## BaO3Pd (space group P6_3mc)
PBEsol+U results
Voigt–Reuss–Hill shear modulus: 28.10 GPa
polycrystalline Young's modulus (Hill): 74.26 GPa
C11: 118.9 GPa
C12: 42.68 GPa
C13: 27.71 GPa
C33: 199.3 GPa

## Cd4SSeTe2 (space group R3m)
GGA-PBEsol results
Voigt–Reuss–Hill shear modulus: 14.63 GPa
polycrystalline Young's modulus (Hill): 39.76 GPa
C11: 70.14 GPa
C12: 36.42 GPa
C13: 33.14 GPa
C33: 76.92 GPa

## Hg2S2Se3Zn3 (space group R3m)
Stillinger-Weber (force field) results
Voigt–Reuss–Hill shear modulus: 26.62 GPa
polycrystalline Young's modulus (Hill): 70.66 GPa
C11: 105.5 GPa
C12: 50.38 GPa
C13: 47.11 GPa
C33: 112.2 GPa

## Sr2Ta2O7 (strontium pyrotantalate) (space group C2/m)
MACE-MPA-0 (machine-learned potential) results
Voigt–Reuss–Hill shear modulus: 21.70 GPa
polycrystalline Young's modulus (Hill): 59.36 GPa
highest Gamma-point phonon wavenumber of the calculated cell: 804.9 cm⁻¹
Hill-averaged Poisson ratio: 0.368
longitudinal sound speed in the polycrystalline material: 4.406 km s⁻¹
S-wave velocity of the polycrystalline material: 2.015 km s⁻¹

## Ru4Sc3V (space group P4/mmm)
SevenNet-0 (machine-learned potential) results
Voigt–Reuss–Hill shear modulus: 43.77 GPa
polycrystalline Young's modulus (Hill): 121.7 GPa
C11: 244.8 GPa
C12: 133.3 GPa
C13: 163.5 GPa
C33: 267.1 GPa

## KSbSn (space group R3m)
PET-OMat-S+D3(BJ) (machine-learned potential) results
Voigt–Reuss–Hill shear modulus: 14.97 GPa
polycrystalline Young's modulus (Hill): 36.93 GPa
C11: 47.85 GPa
C12: 15.90 GPa
C13: 10.91 GPa
C33: 38.58 GPa

## CoNiPt (space group Imm2)
EAM (force field) results
Voigt–Reuss–Hill shear modulus: 56.77 GPa
polycrystalline Young's modulus (Hill): 155.9 GPa
Hill-averaged Poisson ratio: 0.373
longitudinal sound speed in the polycrystalline material: 4.409 km s⁻¹
S-wave velocity of the polycrystalline material: 1.984 km s⁻¹
Debye temperature derived from elastic moduli: 290.9 K

## ordered TiTa2.5Nb0.5 (space group I4/mmm)
PET-OMAD-S (machine-learned potential) results
Voigt–Reuss–Hill shear modulus: 23.67 GPa
polycrystalline Young's modulus (Hill): 67.52 GPa
C11: 175.4 GPa
C12: 142.7 GPa
C13: 139.5 GPa
C33: 179.4 GPa

## IrAg7 (space group Fm-3m)
PET-OMat-S (machine-learned potential) results
Voigt–Reuss–Hill shear modulus: 34.78 GPa
polycrystalline Young's modulus (Hill): 94.79 GPa
C11: 138.7 GPa
C12: 103.4 GPa
C44: 54.57 GPa
Hill-averaged Poisson ratio: 0.363

## ClFO6Sc2Se2 (space group Pm)
SevenNet-l3i5 (machine-learned potential) results
Voigt–Reuss–Hill shear modulus: 18.31 GPa
polycrystalline Young's modulus (Hill): 47.31 GPa
highest Gamma-point phonon wavenumber of the calculated cell: 842.2 cm⁻¹
Hill-averaged Poisson ratio: 0.292
longitudinal sound speed in the polycrystalline material: 4.434 km s⁻¹
S-wave velocity of the polycrystalline material: 2.402 km s⁻¹

## LuScCu2O4 (space group P-3m1)
MACE-MPA-0+D3(BJ) (machine-learned potential) results
Voigt–Reuss–Hill shear modulus: 34.15 GPa
polycrystalline Young's modulus (Hill): 94.61 GPa
C11: 209.6 GPa
C12: 75.02 GPa
C13: 94.14 GPa
C33: 322.6 GPa

## InLi2SScSe3 (space group P1)
PET-MAD-S 1.6 (machine-learned potential) results
Voigt–Reuss–Hill shear modulus: 12.98 GPa
polycrystalline Young's modulus (Hill): 34.60 GPa
Hill-averaged Poisson ratio: 0.332
longitudinal sound speed in the polycrystalline material: 3.788 km s⁻¹
S-wave velocity of the polycrystalline material: 1.898 km s⁻¹
Debye temperature derived from elastic moduli: 215.4 K

## Al3AsP2 (space group C222)
GFN1-xTB (tight binding) results
Voigt–Reuss–Hill shear modulus: 35.15 GPa
polycrystalline Young's modulus (Hill): 90.20 GPa
Hill-averaged Poisson ratio: 0.283
Vickers hardness HV from an empirical formula: 5.308 GPa
longitudinal sound speed in the polycrystalline material: 6.426 km s⁻¹
S-wave velocity of the polycrystalline material: 3.535 km s⁻¹

## MgRb2Se4Th (space group P2/m)
PET-OMat-S (machine-learned potential) results
Voigt–Reuss–Hill shear modulus: 17.17 GPa
polycrystalline Young's modulus (Hill): 43.88 GPa
Hill-averaged Poisson ratio: 0.278
longitudinal sound speed in the polycrystalline material: 3.366 km s⁻¹
S-wave velocity of the polycrystalline material: 1.866 km s⁻¹
Debye temperature derived from elastic moduli: 196.4 K

## AuIn2Ti (space group P4/mmm)
MACE-MPA-0 (machine-learned potential) results
Voigt–Reuss–Hill shear modulus: 36.42 GPa
polycrystalline Young's modulus (Hill): 96.13 GPa
C11: 127.0 GPa
C12: 59.05 GPa
C13: 74.48 GPa
C33: 132.9 GPa

## AlLaS2 (space group Pmn2_1)
HISS results
Voigt–Reuss–Hill shear modulus: 44.81 GPa
polycrystalline Young's modulus (Hill): 103.3 GPa
highest Gamma-point phonon wavenumber of the calculated cell: 439.0 cm⁻¹
Hill-averaged Poisson ratio: 0.153
longitudinal sound speed in the polycrystalline material: 4.987 km s⁻¹
S-wave velocity of the polycrystalline material: 3.192 km s⁻¹